Computed values

Formula  Space group  Functional  Volume [Å³ per atom]
monoclinic Cs5Pr3Te7  P2/m, No. 10  PBE  47.6